Computed values

CaSb2 (P21/m), Pb substituting for Sb (6-fold site), 1 in 16 / PET-OMat-S (machine-learned potential) / substitutional energy 0.29 eV
GeSi5 (P-3m1, #164), Bi replacing Ge, 1 in 8 / GGA-PBEsol / substitutional energy 1.58 eV
wurtzite MgTe, S replacing Te, 1 in 18 / PET-OMat-S+D3(BJ) (machine-learned potential) / substitutional energy -1.17 eV
Hf2ZrS5Se (P3m1, #156), I replacing Se, 1 in 4 / r2SCAN+D3(BJ) / substitutional energy 0.61 eV